First-principles data

Task: estimate the rev-vdW-DF2 result for the reaction Co(tmeda)Cl2* → Co(CH3N(CH2)CH2CH2N(CH3)CH3)Cl2* + H* on Si-terminated CoSi2(111) precovered with 6.1 Co per nm² (1.49 nm² cell, tmeda: tetramethylethylenediamine) (remark: the barrier may be too high, as the path starts above the reactants' lowest state).
Answer: breaking C-H bond distance at the TS 1.55 angstrom, imaginary frequency of the transition state (magnitude, rigid slab) 728 cm-1, net Bader charge on the adsorbate in the activated complex -0.37 e and ZPVE correction to the forward barrier height -0.09 eV

Task: estimate the rev-vdW-DF2 result for CH$_3$OH* → CH$_2$OH* + H* on Mo(110) already carrying 4.5 × 10¹⁴ N(CH$_3$)$_2$/cm² (1.12 nm² cell) (remark: the layer rearranges into a higher form than its reference, and a lower one may exist).
Answer: breaking C-H bond distance at the TS 1.55 angstrom, imaginary frequency of the transition state (magnitude, rigid slab) 912 cm-1, net Bader charge on the adsorbate in the activated complex -0.41 e and ZPVE correction to the forward barrier height -0.24 eV

Task: estimate the rev-vdW-DF2 result for the reaction CH3CHC* → CH2CHC* + H* on Rh(100).
Answer: breaking C-H bond distance at the TS 1.42 angstrom, imaginary frequency of the transition state (magnitude, rigid slab) 678 cm-1, net Bader charge on the adsorbate in the activated complex -0.33 e and ZPVE correction to the forward barrier height -0.14 eV

Q: What does rev-vdW-DF2 give for the reaction cyclo[CCH(O)CH2CH2CCHCH2CH2]* + O* → cyclo[CCCH2CH2CCH(O)CH2CH2]* + OH* on Ir(100)?
A: The breaking C-H bond distance at the TS is 1.29 angstrom, the forming H-O bond distance at the TS is 1.32 angstrom, the imaginary frequency of the transition state (magnitude, rigid slab) is 1317 cm-1, the net Bader charge on the adsorbate in the activated complex is -1.39 e and the ZPVE correction to the forward barrier height is -0.09 eV.

Q: What does rev-vdW-DF2 give for the reaction CH2CH* → C2H2* + H* on Si-terminated HfSi(210) (axes b < c < a)?
A: The breaking C-H bond distance at the TS is 1.66 angstrom, the imaginary frequency of the transition state (magnitude, rigid slab) is 1020 cm-1, the net Bader charge on the adsorbate in the activated complex is -1.93 e and the ZPVE correction to the forward barrier height is -0.16 eV.

Q: What does rev-vdW-DF2 give for the reaction Ni(tmeda)Cl2* → Ni(CH3N(CH2)CH2CH2N(CH3)CH3)Cl2* + H* on Al/Ni-terminated NiAl(110) precovered with 7.3 CH3 per nm² (1.64 nm² cell, tmeda: tetramethylethylenediamine) (remark: further bonds break past the saddle)?
A: The breaking C-H bond distance at the TS is 1.63 angstrom, the imaginary frequency of the transition state (magnitude, rigid slab) is 692 cm-1, the net Bader charge on the adsorbate in the activated complex is -0.77 e and the ZPVE correction to the forward barrier height is -0.16 eV.

Q: What does rev-vdW-DF2 give for the reaction Ni(CH2CHCH2)2* → Ni(CH2CHCH2)(CH2CCH2)* + H* on Ni-terminated δ-Ni2Si(100) (axes b < a < c) precovered with 13.4 Si per nm² (1.05 nm² cell) (remark: the barrier may be far too high, as the path may not begin at the reactant's lowest pose; the surface itself rearranges; DFT didn't follow the whole path)?
A: The breaking C-H bond distance at the TS is 1.59 angstrom, the imaginary frequency of the transition state (magnitude, rigid slab) is 1057 cm-1, the net Bader charge on the adsorbate in the activated complex is -2.08 e and the ZPVE correction to the forward barrier height is -0.20 eV.

Task: estimate the rev-vdW-DF2 result for the reaction Ru(chd)(CO)3* + O* → Ru(cyclo[CH2CHCHCHCHCH])(CO)3* + OH* on Ru(10-15) precovered with 5.9 O per nm² (1.69 nm² cell, chd: 1,3-cyclohexadiene) (remark: the layer rearranges into a higher form than its reference, and a lower one may exist; the search may have missed a lower arrangement of the layer).
Answer: breaking C-H bond distance at the TS 1.38 angstrom, forming H-O bond distance at the TS 1.26 angstrom, imaginary frequency of the transition state (magnitude, rigid slab) 1385 cm-1, net Bader charge on the adsorbate in the activated complex -1.42 e and ZPVE correction to the forward barrier height -0.18 eV

Q: What does rev-vdW-DF2 give for CH$_2$CCH(ads) → CHCCH(ads) + H(ads) on RuAl(110) with mixed Al/Ru termination?
A: The breaking C-H bond distance at the TS is 1.58 angstrom, the imaginary frequency of the transition state (magnitude, rigid slab) is 846 cm-1, the net Bader charge on the adsorbate in the activated complex is -1.28 e and the ZPVE correction to the forward barrier height is -0.16 eV.

Q: What does rev-vdW-DF2 give for the reaction CH3OH* → CH2OH* + H* on Sc/Si-terminated ScSi(010) (axes c < a < b)?
A: The breaking C-H bond distance at the TS is 1.67 angstrom, the imaginary frequency of the transition state (magnitude, rigid slab) is 993 cm-1, the net Bader charge on the adsorbate in the activated complex is -0.75 e and the ZPVE correction to the forward barrier height is -0.21 eV.

Task: estimate the rev-vdW-DF2 result for the reaction TiCp2* → Ti(cyclo[CCHCHCHCH])(Cp)* + H* on Si-terminated C49-TiSi2(021) (axes a < c < b) (remark: the surface itself rearranges).
Answer: breaking C-H bond distance at the TS 1.48 angstrom, imaginary frequency of the transition state (magnitude, rigid slab) 606 cm-1, net Bader charge on the adsorbate in the activated complex -0.06 e and ZPVE correction to the forward barrier height -0.17 eV

Q: What does rev-vdW-DF2 give for the reaction Ni(iPr-amd)2* → Ni(CH3CH(CH3)NC(CH3)NC(CH3)CH3)(iPr-amd)* + H* on Al-terminated Ni2Al3(10-11) (iPr-amd: N,N'-diisopropylacetamidinate) (remark: the barrier may be far too high, as the path may not begin at the reactant's lowest pose)?
A: The breaking C-H bond distance at the TS is 1.99 angstrom, the imaginary frequency of the transition state (magnitude, rigid slab) is 378 cm-1, the net Bader charge on the adsorbate in the activated complex is -3.26 e and the ZPVE correction to the forward barrier height is -0.19 eV.

Q: What does rev-vdW-DF2 give for CHCHCHCHC* → CHCCHCHC* + H* on Al/Cu-terminated η2-CuAl(001) (axes b < c < a)?
A: The breaking C-H bond distance at the TS is 1.60 angstrom, the imaginary frequency of the transition state (magnitude, rigid slab) is 1203 cm-1, the net Bader charge on the adsorbate in the activated complex is -3.09 e and the ZPVE correction to the forward barrier height is -0.25 eV.

Q: What does rev-vdW-DF2 give for the CH3C(CH2)NCCH3* → CH3CNC(CH2)CH2* + H* step on a θ-CuAl2(101) slab with mixed Al/Cu termination?
A: The breaking C-H bond distance at the TS is 1.62 angstrom, the imaginary frequency of the transition state (magnitude, rigid slab) is 1076 cm-1, the net Bader charge on the adsorbate in the activated complex is -1.89 e and the ZPVE correction to the forward barrier height is -0.20 eV.

Task: estimate the rev-vdW-DF2 result for the elementary step CH$_3$NCH$_2$* + * → CH$_3$NCH* + H* on Pt(111).
Answer: breaking C-H bond distance at the TS 1.30 angstrom, imaginary frequency of the transition state (magnitude, rigid slab) 269 cm-1, net Bader charge on the adsorbate in the activated complex 0.03 e and ZPVE correction to the forward barrier height -0.17 eV